formula & space group & system & theory & remark & energy of formation [eV] \\
\hline
trigonal ordered MoSe$_{0.5}$Te$_{1.5}$ & P3m1, no. 156 & neutral $\mathrm{Va_{Se}}$, 24-atom cell, from the pure elements & PET-OMat-S (machine-learned potential) & doubtful: it includes the strain energy of another functional's geometry & 3.16 \\
monoclinic ordered SnS$_{1.25}$Te$_{0.75}$ & Cm, no. 8 & neutral $\mathrm{Te_{Sn}}$ (site 1 of 3), 24-atom cell, from the pure elements & PBE & - & 0.65 \\
tetragonal TiZr$_{2}$HfO$_{8}$ & I-4, no. 82 & neutral $\mathrm{Ti_{Zr}}$ (8-fold site), 24-atom cell, from the pure elements & PBE & doubtful: it includes the strain energy of another functional's geometry & 2.11 \\
thenardite (sodium sulfate) & Fddd, no. 70 & neutral $\mathrm{Va_{S}}$, 28-atom cell, from the pure elements & PBE & - & 13.44 \\
trigonal GeSi$_{2}$ & P3m1, no. 156 & neutral $\mathrm{Va_{Si}}$ (site 8 of 8), 36-atom cell, Ge-rich & MACE-MPA-0 (machine-learned potential) & doubtful & 2.97 \\
trigonal GeBiSb$_{3}$Te$_{7}$ & P3m1, no. 156 & neutral $\mathrm{Ge_{i}}$, 36-atom cell, from the pure elements & rVV10 & doubtful & 1.81 \\
rhombohedral TaBiBa$_{2}$O$_{6}$ & - & neutral $\mathrm{Va_{Ta}}$, 40-atom cell, from the pure elements & r2SCAN & doubtful: it includes the strain energy of another functional's geometry & 12.12 \\
trigonal ordered Hf$_{0.5}$Zr$_{0.5}$N & P-3m1, no. 164 & neutral $\mathrm{N_{i}}$, 32-atom cell, from the pure elements & SevenNet-l3i5 (machine-learned potential) & - & 2.39 \\